First-principles data

Formula & Symmetry & Method & Remark & ΔE_f [eV atom⁻¹] \\
\hline
RuMoV₂ & Fm3̄m & DFT (PBEsol) & - & -0.26 \\
GaInAsSb & R3m & WC & doubtful: it includes the strain energy of another functional's geometry & -0.08 \\
CsLaTe2 & P63/mmc & DFT-LDA & - & -1.48 \\
InPt₅P & P4/mmm & SCAN & - & -0.52 \\
Zn₂TaTi₃ & P3̄m1 & HSE06 hybrid DFT & - & -0.04 \\
Bi₃Ru₂Co₄Mn₃ & Imm2 & r2SCAN meta-GGA & - & 0.18 \\
GaInZnTe₃S & P1 & r²SCAN+D3(BJ) & - & -0.55 \\
Zn₂Pb₂STe₃ & Pm & DFT-LDA & - & -0.38 \\
CdHfZn & I4mm & HSE06 hybrid DFT & - & -0.08 \\
AuPtSr₄ & P4/mmm & rev-vdW-DF2 & - & -0.60 \\
Ga₃InP₂Sb₂ & C2 & r²SCAN+SOC & doubtful: it includes the strain energy of another functional's geometry & -0.32 \\
GaPdFeMn & F4̄3m & TM & - & -0.24 \\